{"formula": "Ga3InBi4", "sg": "Cm, #8", "xc": "DFT (PBE)", "⟨d⟩ from the Bi site to its 4 NNs [Å]": 2.838}
{"formula": "InGaAsBi", "sg": "Cm", "xc": "DFT (PBEsol)", "⟨d⟩ from the Bi site to its 4 NNs [Å]": 2.800}